DFT results

At the PBEsol level, monoclinic SnCdCu₂STe₃ (No. 8) (under 2 GPa) (remark: without LO-TO splitting) shows a highest Γ-point phonon frequency of 304 1/cm.